bare Ru(0001), Cl atom (bonded to 3 Ru of the surface) of reacted Si(nPr)Cl3 (split into C3H7Cl2Si (on Ru) and Cl (on Ru)), coverage 0.99 per nm²
functional: RPBE ΔSCF on r2SCAN+rVV10 geometries
remark: not checked against measurements; other products may be lower
core-level Cl 2p3/2 binding-energy shift (relative to Cl bonded to Si in gaseous Si(nPr)Cl3, after adding the adsorbate-free surface's work function): -2.21 eV